Simulation summary

## Sr4MgIn in P4/mmm
DFT-r2SCAN results
field gradient's asymmetry (Mg): 0.00
field gradient's asymmetry (In): 0.00

## LiPb2SbTe4 in P2/m, no. 10
r²SCAN+rVV10 results
field gradient Vzz (Li): 0.01 ×10²¹ V/m²
quadrupole coupling size (Li): 0.0093 MHz
highest NQR line (Li): 0.0047 MHz